DFT results

EAM (force field) run on Co4Pd4PtNi4 [I4/m] finished: single-crystal elastic constant C44 = 82.73 GPa, highest Γ-point phonon frequency of the simulation cell = 254.6 cm-1, Co₄Pt₅Ni₄–Co₄Pd₅Ni₄ mixing energy (I4/m endmembers as reference) = 22.93 meV/atom, Poisson's ratio (Voigt–Reuss–Hill average) = 0.367, aggregate compressional wave velocity V_P = 4.729 km s⁻¹, shear sound speed (polycrystalline) = 2.165 km s⁻¹
DFT (PBEsol) run on YScZnIn [F4̄3m] finished: single-crystal elastic constant C44 = 58.62 GPa, Poisson's ratio (Voigt–Reuss–Hill average) = 0.290, aggregate compressional wave velocity V_P = 4.465 km s⁻¹, shear sound speed (polycrystalline) = 2.429 km s⁻¹, Θ_D (elastic) = 288.3 K
PET-MAD-S 1.6 (machine-learned potential) run on GaBiTe₂ [R3̄m] finished: single-crystal elastic constant C44 = 38.28 GPa, Poisson's ratio (Voigt–Reuss–Hill average) = 0.247, aggregate compressional wave velocity V_P = 2.893 km s⁻¹, shear sound speed (polycrystalline) = 1.677 km s⁻¹, Θ_D (elastic) = 176.5 K
PET-OMat-S (machine-learned potential) run on Fe3Co7 [P-6m2] finished: single-crystal elastic constant C44 = 67.36 GPa, Poisson's ratio (Voigt–Reuss–Hill average) = 0.185
PET-OMAD-S+D3(BJ) (machine-learned potential) run on LiAgAlGaS4 [I-4] finished: single-crystal elastic constant C44 = 27.76 GPa, highest Γ-point phonon frequency of the simulation cell = 448.9 cm-1, LiAgAl₂S₄–LiAgGa₂S₄ mixing energy (I4̄ endmembers as reference) = 2.667 meV/atom, Poisson's ratio (Voigt–Reuss–Hill average) = 0.351, aggregate compressional wave velocity V_P = 4.943 km s⁻¹, shear sound speed (polycrystalline) = 2.369 km s⁻¹
r2SCAN meta-GGA run on Rb₂LiMnH₆ [P3̄m1] finished: single-crystal elastic constant C44 = 5.82 GPa, maximum site-projected spin moment = 1.702 Bohr magnetons, Poisson's ratio (Voigt–Reuss–Hill average) = 0.243, aggregate compressional wave velocity V_P = 3.504 km s⁻¹, shear sound speed (polycrystalline) = 2.042 km s⁻¹, Θ_D (elastic) = 275.3 K
r2SCAN meta-GGA run on Ru₃Co₆Cu₅ [P3m1] (remark: doubtful) finished: single-crystal elastic constant C44 = 66.03 GPa, Poisson's ratio (Voigt–Reuss–Hill average) = 0.327
PET-OMat-S (machine-learned potential) run on Sc₃ZrPd₂ [P4/mmm] finished: single-crystal elastic constant C44 = 47.00 GPa, Poisson's ratio (Voigt–Reuss–Hill average) = 0.322, aggregate compressional wave velocity V_P = 4.691 km s⁻¹, shear sound speed (polycrystalline) = 2.404 km s⁻¹, Θ_D (elastic) = 295.4 K
MACE-MPA-0 (machine-learned potential) run on YRhNiB₂C [I4̄m2] finished: single-crystal elastic constant C44 = 55.83 GPa, Poisson's ratio (Voigt–Reuss–Hill average) = 0.319, aggregate compressional wave velocity V_P = 6.405 km s⁻¹, shear sound speed (polycrystalline) = 3.301 km s⁻¹, Θ_D (elastic) = 484.9 K
PET-OMat-S (machine-learned potential) run on Zr₂Ge [I4/mmm] finished: single-crystal elastic constant C44 = 68.29 GPa, Poisson's ratio (Voigt–Reuss–Hill average) = 0.291
PET-MAD-S 1.6 (machine-learned potential) run on Ti₇VCN₇ [R3m] finished: single-crystal elastic constant C44 = 189.4 GPa, Poisson's ratio (Voigt–Reuss–Hill average) = 0.248
DFT (PBEsol) run on Cs2InCl5 [I4mm] finished: single-crystal elastic constant C44 = 5.09 GPa, Poisson's ratio (Voigt–Reuss–Hill average) = 0.318, aggregate compressional wave velocity V_P = 2.231 km s⁻¹, shear sound speed (polycrystalline) = 1.154 km s⁻¹, Θ_D (elastic) = 117.4 K
MACE-MPA-0 (machine-learned potential) run on YCo₂Ga₂ [P4/nmm] finished: single-crystal elastic constant C44 = 28.52 GPa, Poisson's ratio (Voigt–Reuss–Hill average) = 0.374, aggregate compressional wave velocity V_P = 4.432 km s⁻¹, shear sound speed (polycrystalline) = 1.990 km s⁻¹, Θ_D (elastic) = 264.4 K
PET-OMat-S (machine-learned potential) run on Na₂CdSTe [P3m1] finished: single-crystal elastic constant C44 = 10.81 GPa, Poisson's ratio (Voigt–Reuss–Hill average) = 0.297, aggregate compressional wave velocity V_P = 3.246 km s⁻¹, shear sound speed (polycrystalline) = 1.744 km s⁻¹, Θ_D (elastic) = 192.9 K
PET-OMAD-S (machine-learned potential) run on ordered NbW₀.₂Mo₀.₈ [P4/mmm] finished: single-crystal elastic constant C44 = 44.81 GPa, Poisson's ratio (Voigt–Reuss–Hill average) = 0.370, aggregate compressional wave velocity V_P = 5.187 km s⁻¹, shear sound speed (polycrystalline) = 2.357 km s⁻¹, Θ_D (elastic) = 311.7 K
DFT (PBEsol) run on GaAlBi2 [I-42d] finished: single-crystal elastic constant C44 = 27.33 GPa, Poisson's ratio (Voigt–Reuss–Hill average) = 0.285, aggregate compressional wave velocity V_P = 3.252 km s⁻¹, shear sound speed (polycrystalline) = 1.782 km s⁻¹, Θ_D (elastic) = 186.6 K